First-principles data

ScNbIn in I4mm; r²SCAN; formation enthalpy -0.1 eV per atom